formula & symmetry & functional & magnetic moment [Bohr magnetons per atom] \\
\hline
full-Heusler MnIr2Si & - & PBEsol & 1.2 \\
Cr2InTaO6 & R3, #146 & r2SCAN & 0.2 \\